DFT results

When LaNbAl₄ (space group F4̄3m, No. 216) (in the ScNbAl₄ lattice) is calculated with MACE-MPA-0 (machine-learned potential) (remark: without LO-TO splitting), the ω_max(Γ) is 531 1/cm. When ZrSnNi₄ (space group F4̄3m, No. 216) (under 2.5 GPa) is calculated with PET-OMat-S (machine-learned potential), the volume is 13.6 Å³ per atom. We ran r2SCAN+rVV10 on Zr2SSe3 (space group P-3m1) and found that its mass density is 4.998 g/cm3, its average nearest-neighbour interatomic distance is 2.640 Å, its a is 7.515 Å, its length of lattice vector c is 6.132 Å and its average nearest-neighbor distance at the 6-coordinate Zr site is 2.660 Å. When Zn₃WN₄ (space group I4̄2m, No. 121) (biaxially strained by -1% in the (100) plane) is calculated with DFT-LDA, the volume is 11.6 Å³ per atom. We ran PET-OMat-S (machine-learned potential) on TiRuFeGe (space group F4̄3m, No. 216) and found that its ΔE_f is -0.55 eV/atom. When BiAgSeS (space group P3m1, No. 156) is calculated with GGA-PBEsol, the volume is 25.2 Å³ per atom. We ran HSE on CoNiSi2 (space group P4mm) and found that its calculated E_g is 0.00 eV. When Ba₃MgSe₄ (space group Pm3̄m, No. 221) is calculated with r²SCAN, the mass density is 4.639 g/cm3, the average nearest-neighbour interatomic distance is 3.229 Å, the a is 6.457 Å, the mean bond length at the Mg site for 6-fold coordination is 3.229 Å and the mean bond length at the Ba site for 6-fold coordination is 3.229 Å. We ran GGA-PBEsol on MoCu₂ (space group R3̄m, No. 166) and found that its volume is 13.0 Å³ per atom. We ran GGA-PBEsol on metallic rhodium (space group P6₃/mmc, No. 194) (remark: without LO-TO splitting) and found that its ω_max(Γ) is 254 1/cm. We ran PBEsol+U on TmBi₂O₄Br (space group P4/mmm, No. 123) (biaxially strained by +1.5% in the (001) plane) and found that its net magnetization is 0.25 μ_B/atom. We ran HSE on copper zinc tin sulphide (space group I4̄, No. 82) and found that its calculated E_g is 1.43 eV.